formula, case, theory, remark, Bader charge of Mo (ground state) [e], "Bader charge of Mo (with the core hole, counting its charge) [e]"
clean (110) surface of molybdenum, "surface Mo atom (bonded to 10 Mo, and to Cl of the adsorbate; level with the adsorbate-free surface's top heavy atom; one of 2 alike) beside reacted AlMe2Cl (split into C2H6Al (on Mo) and Cl (on Mo)), surface coverage 0.89 nm⁻²", r2SCAN on r2SCAN+rVV10 geometries, other products may be lower, 0.10, -0.32